1. BeHgS₂ (#31), (010) facet, 7.6-Å-thick slab: TM ionization potential 5.44 eV
2. Cs2CaCd2O4 (C2/m), As substituting for O (6-fold site), 1 in 12: r2SCAN+D3(BJ) substitution energy 4.29 eV
3. KNa2VO4 (I-42m), (100) surface, 8.6 Å film: hybrid DFT (HSE06) calculated band gap 4.85 eV
4. Bi₈Ni₃Y₄ (#115), neutral Ni interstitial, supercell of 30 atoms: hybrid DFT (HSE06) density of states within about 0.4 eV of the Fermi level 0.433 states/eV per atom
5. Nb2WGe2 (P4/mbm): vdW-DF3-opt1 density of states within about 0.4 eV of the Fermi level 0.621 states/eV per atom
6. FePd8 (I4/mmm), neutral Pd vacancy (next to 1 Fe and 11 Pd), 27-atom cell: DFT (PBEsol) (remark: doubtful) net spin moment of the cell 15.42 μB
7. CoCuNiTi (#47), Pt-on-Ni substitution, substitution level 1/8: DFT (r2SCAN) lattice constant a 3.359 Å, lattice constant b 3.652 Å, lattice constant c 3.831 Å, mean distance from the doped site to its 12 nearest neighbours 2.606 Å, change in volume per atom 1.529 %
8. Ge₄Mo₃Zr₂ (#14), (100) facet, 12.8-Å-thick slab: HSEsol (remark: doubtful: it includes the strain energy of another functional's geometry) surface energy 1.88 J/m2
9. Sr4Zn3F14 (P-62m), Cl substituting for F (site 4 of 4), 1 in 28: DFT (r2SCAN) lattice constant a 6.837 Å, lattice constant c 7.153 Å, mean distance from the doped site to its 3 nearest neighbours 2.267 Å, change in volume per atom 2.734 %
10. Cu₅GePt₂ (#55): PET-OMat-S (machine-learned potential) volume 13.3 Å³/atom
11. D022 Al₃Nb, (100) facet, 5.7-Å-thick slab: DFT (PBEsol) calculated band gap 0.00 eV [experiment: bulk Al3Nb (phase not stated): band gap 0 eV (metallic, no gap)]
12. CoI3 (R-3), sheet, 2 layers: r2SCAN+rVV10 hole mass (harmonic mean over directions) 0.668 m_e